* monoclinic zirconium(IV) oxide (space group P2_1/c), Si–C defect pair (SiZr–CO), charge -1, spin 1/2, on the O site with 4 Zr at a mean 2.21 Å, about C1 symmetry, nucleus: Zr with 6 O at 2.03 to 2.35 Å and 1 C at 2.35 Å, 2.35 Å from the atom with the most spin: HSE06 hybrid DFT (remark: this charge is never the stable one; the isotropic part lacks core polarization) ⁹¹Zr anisotropic hyperfine coupling constant b (A∥ = a + 2b) -3.52 MHz
* HfZrO4 (space group Pc), W on Hf's site, polar orthorhombic phase, Hf and Zr in alternate (001) planes, charge 0, spin 1, about C1 symmetry, nucleus: Zr with 7 O at 2.04 to 2.26 Å, 3.44 Å from the atom with the most spin: PBEsol on HSE06 geometries (remark: hardly checked against measurements for such a metal; the isotropic part lacks core polarization) ⁹¹Zr anisotropic hyperfine coupling constant b (A∥ = a + 2b) -0.28 MHz